- solid Re(C5HMe4)O3 (C5HMe4 has SMILES Cc1c(C)c(C)[cH-]c1C), molecular crystal, space group P21/c: r2SCAN-D4//rev-vdW-DF2 (remark: the same calculation in rev-vdW-DF2 missed its lab check on differences between like compounds; melting and decomposition are ignored; this method overstates metal-organics' vapor pressures, on average over tenfold) decadic logarithm of the saturation pressure p_sat in Pa at 25 °C -3.5, decadic logarithm of the saturation pressure p_sat in Pa at 125 °C 1.5, decadic logarithm of the saturation pressure p_sat in Pa at 175 °C 3.1, decadic logarithm of the saturation pressure p_sat in Pa at 225 °C 4.4, T_sub(P_vap = 1 Torr) 416 K
- solid Ti2(C8H14NO2)2(OiPr)6 (C8H14NO2 has SMILES COCCN=C(C)C=C(C)[O-]), molecular solid, space group P1̄, 1 formula unit in the primitive cell, assumed isostructural with the zirconium analog: rev-vdW-DF2 (remark: this method missed its lab check on differences between like compounds; melting and decomposition are ignored; this method overstates metal-organics' vapor pressures, on average over tenfold; a very soft mode may overstate the entropy and pressure; this functional's sublimation energies depend on the pseudopotentials) decadic logarithm of the saturation pressure p_sat in Pa at 0 °C -2.6, decadic logarithm of the saturation pressure p_sat in Pa at 25 °C -0.4, decadic logarithm of the saturation pressure p_sat in Pa at 50 °C 1.4, decadic logarithm of the saturation pressure p_sat in Pa at 100 °C 4.2, T_sub(P_vap = 1 Torr) 335 K